DFT results

crystal  space group  theory  remark  E_form [eV atom⁻¹]
RbKAuP  Ama2  r²SCAN  -  -0.58
TaAuAl  I4mm  r²SCAN  -  -0.26
Y2In3Ga3N8  P3m1  SCAN  doubtful: it includes the strain energy of another functional's geometry  -0.57
tetragonal In2SSn  I-42d  PET-OMAD-S (machine-learned potential)  -  -0.19
orthorhombic HfO4Zn2  Imma  GGA-PBEsol  -  -2.27
Pb4SSeTe2  R-3m  r2SCAN+rVV10  -  -0.59
hexagonal Al9Ni2Sr  P6/mmm  HSE  doubtful: it includes the strain energy of another functional's geometry  -0.41
tetragonal AgCuIr2  P4/mmm  PET-OMat-S (machine-learned potential)  -  0.41
rhombohedral CuO3Ta  R-3c  SevenNet-l3i5+D3(BJ) (machine-learned potential)  -  -2.00
hexagonal Ag3Au2In  P-6m2  SOGGA  -  0.00
tetragonal AlBiGaP  P-4m2  GGA-PBEsol  -  -0.09
hexagonal ordered TiSb0.5P0.5  P63/mmc  SCAN+rVV10  -  -1.02
rhombohedral NbO6Ta2W  R3  LDA  doubtful: it includes the strain energy of another functional's geometry  -2.40
TiGeO4  Pmn21  GGA-PBEsol  -  -2.43
rhombohedral CGeSiSn  R3m  MS2  doubtful: it includes the strain energy of another functional's geometry  0.37
monoclinic ordered Mg0.5Cd0.5Te0.75S0.25  Pm  PET-MAD-S 1.6 (machine-learned potential)  -  -0.85